Simulation summary

CuNi2In [Cmcm] by r²SCAN → mean distance from Ni to its 12 nearest neighbours 2.631 Å